SevenNet-0 (machine-learned potential) run on In4GaAs2Bi3 [No. 119], on the lattice of In4GaAs2Sb3 finished: lowest optical phonon at the zone centre (negative if imaginary) = 20.65 cm⁻¹
PBE run on Al3InSc4N8 [No. 12] finished: lowest optical phonon at the zone centre (negative if imaginary) = 109.3 cm⁻¹, mean electronic relative permittivity = 8.402
PBEsol run on B1 BaTe, -1.5% uniaxial strain along [111] finished: lowest optical phonon at the zone centre (negative if imaginary) = 95.37 cm⁻¹, mean electronic relative permittivity = 6.379, long-wavelength refractive index (mean over directions) = 2.526 [experiment: unstrained BaTe (Fm-3m): refractive index = 2.44 (at 589 nm); unstrained BaTe (rock-salt, Fm-3m): electronic permittivity = 5.66]
MACE-MPA-0 (machine-learned potential) run on NbBiY2O7 [No. 74] finished: lowest optical phonon at the zone centre (negative if imaginary) = -130.8 cm⁻¹
GFN1-xTB (tight binding) run on ordered Si0.5Ge0.5 [No. 166], +3% biaxial strain in the (10-10) plane, other dimensions held finished: lowest optical phonon at the zone centre (negative if imaginary) = 77.26 cm⁻¹
PBEsol run on ordered Hf0.5Ti0.5O2 [No. 8] finished: lowest optical phonon at the zone centre (negative if imaginary) = 48.43 cm⁻¹, mean electronic relative permittivity = 4.900, long-wavelength refractive index (mean over directions) = 2.213 [experiment: Hf0.5Ti0.5O2 (orthorhombic, Pbcn): refractive index = 2.08 (film, at 550 nm, as deposited, XPS Hf:Ti 0.48:0.52)]
PET-OMat-S (machine-learned potential) run on NiTi2ZrSi4 [No. 25] finished: lowest optical phonon at the zone centre (negative if imaginary) = 28.74 cm⁻¹
LDA run on B2 ZrCu, +3% biaxial strain in the (111) plane finished: lowest optical phonon at the zone centre (negative if imaginary) = 138.1 cm⁻¹
PET-MAD-S 1.6 (machine-learned potential) run on ordered CdSe0.5Te0.5 [No. 156] finished: lowest optical phonon at the zone centre (negative if imaginary) = 30.56 cm⁻¹
PET-OMat-S (machine-learned potential) run on AgPd2Au [Cmmm] finished: lowest optical phonon at the zone centre (negative if imaginary) = -42.79 cm⁻¹
PBE run on Al3Pt2 [No. 164], on the lattice of Pt2Ga3 finished: lowest optical phonon at the zone centre (negative if imaginary) = 91.94 cm⁻¹
PBE run on SnIn [No. 67], at 0.5 GPa finished: lowest optical phonon at the zone centre (negative if imaginary) = 18.06 cm⁻¹
SevenNet-l3i5 (machine-learned potential) run on rutile SnO2, +1.2% biaxial strain in the (110) plane finished: lowest optical phonon at the zone centre (negative if imaginary) = 123.6 cm⁻¹
PET-OMAD-S (machine-learned potential) run on Mg5LaY4 [P4/mmm] finished: lowest optical phonon at the zone centre (negative if imaginary) = 51.11 cm⁻¹
PET-OMat-S (machine-learned potential) run on ordered In0.5Ga0.5N [No. 156], +2% biaxial strain in the (10-10) plane, other dimensions held finished: lowest optical phonon at the zone centre (negative if imaginary) = 108.9 cm⁻¹
GFN1-xTB (tight binding) run on ordered Ge0.25Si0.75 [No. 44], +1.5% biaxial strain in the (010) plane, other dimensions held finished: lowest optical phonon at the zone centre (negative if imaginary) = 71.06 cm⁻¹